{"compound": "near-interfacial V_O defect (neighbor substitution: 2 Hf → 2 Al) in the all-amorphous HfO2/In2O3 heterostructure", "system": "distance from interface 1 into the amorphous HfO2: 2.0 Å", "method": "HSE06", "remark": "one site in one model; a lower state of another sort isn't counted; a lower structure may be missing; the defect moves or rebonds away from this site; a hybrid's energy for a metal is a doubtful reference; not checked against measurements", "passivation reaction energy (negative if exothermic) exchanging atoms with fcc Al and hcp Hf (Fermi level at mid-gap of amorphous In2O3) [eV]": 6.39}